Calculated properties

1. amorphous In-Ga-Zn oxide (In:Ga:Zn = 1:3:6), O atom (neighbours Zn at 1.96 Å (which has 4 O), Zn at 1.97 Å (4 O), Ga at 2.01 Å (5 O), In at 2.13 Å (5 O)), defect-free, quenched sample 5, 1 eV broadening, energy scale calibrated to ZnO's measured peak: LAK with a full core hole on r2SCAN geometries (remark: such values missed their lab check; a learned potential made the glass) O K-edge XAS peak position (5th of 5 peaks) 546.5 eV
2. amorphous ternary oxide containing indium and gallium in a mole ratio of 3 to 1, O atom (neighbours In at 2.06 Å (which has 5 O), In at 2.14 Å (5 O), In at 2.14 Å (5 O)), defect-free quenched configuration #8, spectral broadening 1 eV, measured ZnO peak used as the energy calibration standard: r2SCAN with half a core hole (remark: such values missed their lab check; a learned potential made the glass) O K-edge XAS peak position (5th of 5 peaks) 546.2 eV
3. amorphous ternary oxide containing indium and gallium in a mole ratio of 1 to 5, O atom (neighbours Ga at 1.77 Å (which has 4 O), Ga at 1.82 Å (3 O); 2.96 Å from the defect) at an O vacancy (charge 0; the missing O was bonded to 3 Ga; nearest metals Ga at 1.5 Å, Ga at 1.5 Å, Ga at 3.4 Å, Ga at 3.7 Å and Ga at 3.7 Å), spectrum broadened by 1 eV, photon energies calibrated using the experimental ZnO peak: LAK with a full core hole on r2SCAN geometries (remark: such values missed their lab check; a learned potential made the glass; includes a lasting rearrangement of the glass) O K-edge XAS peak position (5th of 5 peaks) 546.5 eV
4. reduced-density amorphous InGaZnO₄ (ρ = 4.75 g cm⁻³), O atom (neighbours Ga at 1.77 Å (which has 4 O), Ga at 1.79 Å (4 O); 2.46 Å from the defect) at an O vacancy (charge 0; the missing O was bonded to 1 In, 2 Ga and 1 Zn; nearest metals Ga at 1.6 Å, In at 2.1 Å, Ga at 2.2 Å, Zn at 2.5 Å and Ga at 2.9 Å), spectrum broadened by 1 eV, photon energies calibrated using the experimental ZnO peak: r2SCAN with a full core hole (remark: such values missed their lab check; a learned potential made the glass) O K-edge XAS peak position (5th of 5 peaks) 545.1 eV
5. amorphous multicomponent oxide with In, Ga and Zn cations in a mole ratio of 2:3:1, O atom (neighbours Zn at 1.96 Å (which has 4 O), In at 2.02 Å (4 O), In at 2.08 Å (5 O)), defect-free quenched configuration #7, spectral broadening 1 eV, measured ZnO peak used as the energy calibration standard: r2SCAN with half a core hole (remark: such values missed their lab check; a learned potential made the glass) O K-edge XAS peak position (5th of 5 peaks) 546.5 eV
6. amorphous In-Ga-Zn oxide (In:Ga:Zn = 10:1:1), O atom (neighbours In at 2.01 Å (which has 6 O), In at 2.10 Å (6 O), In at 2.11 Å (6 O)), defect-free, quenched sample 7, 1 eV broadening, energy scale calibrated to ZnO's measured peak: r2SCAN with a full core hole (remark: such values missed their lab check; a learned potential made the glass) O K-edge XAS peak position (5th of 5 peaks) 546.2 eV